Calculations on a neutral iridium-on-copper antisite in Ir2CuZn5 intermetallic (I4/mmm, #139) (32-atom cell) with GGA-PBEsol yield an electronic DOS in a window of about ±0.4 eV centered on the Fermi energy of 0.344 states/eV per atom. Calculations on a (11-20) slab of Cs2SiH6 (P-3m1, #164) (11.5 Å film) with HSE yield a calculated bandgap energy of 2.8 eV. With r²SCAN, we obtain for a (111) slab of Fr2TaCl6 (francium tantalum chloride) (Fm-3m, #225) (6.0 Å film) a surface energy σ of 0.1 J m-2. With r²SCAN, we obtain for NbCuIn2 intermetallic (P4/mmm, #123) a unit-cell parameter a of 4.234 Å and a c lattice constant of 4.012 Å.